First-principles data

| Crystal | System | Method | Remark | Oxygen 1s ionisation energy referred to the adsorbate-free surface's vacuum level after calibration against a single measured line [eV] | E<sub>B</sub>(O 1s) − E<sub>B</sub>(substrate O 1s) [eV] | O 1s XPS shift due to initial-state effects, measured from the substrate's own peak [eV] | Final-state contribution to the O 1s core-level shift relative to the substrate peak [eV] |
|---|---|---|---|---|---|---|---|
| α-cristobalite SiO2(101) with 4.9 single silanols per nm² | surface O atom (bonded to H and Si, and to Ga of the adsorbate; donating an H bond to O; level with the adsorbate-free surface's top heavy atom) beside the adsorbed product of the step O-GaMe2* + O3 → O-GaMe(CH2-OOOH)* (earlier: GaMe3 binds at O-H and loses Me as CH4), coverage 0.61 per nm² | r2SCAN ΔSCF on r2SCAN+rVV10 geometries | its lab check passed, but had no case like this; the product may have lower forms | 539.28 | 1.30 | 1.16 | 0.14 |